First-principles data

With r2SCAN+SOC, we obtain for N-site Se (Se_N) (5-fold site) in Ta4N5 in I4/m (1-in-20 replacement) (remark: doubtful: it includes the strain energy of another functional's geometry) an energy of substitution of 4.30 eV.

With r2SCAN meta-GGA, we obtain for Zn-site Ag (Ag_Zn) in Ca3Mg7Zn2 in R-3m (1-in-8 replacement) an energy of substitution of -0.16 eV.

With BLYP, we obtain for In-site Pb (Pb_In) in ordered In0.2Al0.8As0.2Sb0.8 in R3m (1-in-4 replacement) (remark: doubtful: it includes the strain energy of another functional's geometry) an energy of substitution of 0.91 eV.

Calculations on Pd-site Pt (Pt_Pd) (next to 8 Au and 4 Pd) in Pd3Au4Bi in I4/mmm (1-in-15 replacement) with HSE06 hybrid DFT yield an energy of substitution of 0.40 eV.